Calculated properties

Q: What does r2SCAN+rVV10 give for a vacuum-separated HfO2 (110) slab containing 4 cation layers and constructed from the monoclinic structure (space group P21/c) (bare) (remark: not checked against measurements)?
A: The effective coordination number in cation layer 1 from the surface, averaged over both faces is 5.3 and the effective coordination number in cation layer 2 from the surface, averaged over both faces is 6.4.

Task: estimate the r2SCAN+rVV10 result for a free-standing (001) film of 6 cation layers cut from monoclinic (P21/c) Hf0.5Zr0.5O2 (Hf and Zr in alternate planes, at -3% biaxial strain, bare) (remark: not checked against measurements).
Answer: eff. coordination no., cation layer 1 from the higher-vacuum-level side 4.8, eff. coordination no., cation layer 2 from the higher-vacuum-level side 6.1, eff. coordination no., cation layer 3 from the higher-vacuum-level side 6.4, eff. coordination no., cation layer 4 from the higher-vacuum-level side 6.4, eff. coordination no., cation layer 5 from the higher-vacuum-level side 6.1 and eff. coordination no., cation layer 6 from the higher-vacuum-level side 4.8

Task: estimate the r2SCAN+rVV10 result for a vacuum-separated ZrO2 (111) slab containing 3 cation layers and constructed from the monoclinic structure (space group P21/c) (in-plane lattice relaxed, with areas as cut, bare) (remark: not checked against measurements).
Answer: effective coordination number in cation layer 1 from the surface, averaged over both faces 5.6 and effective coordination number in cation layer 2 from the surface, averaged over both faces 6.6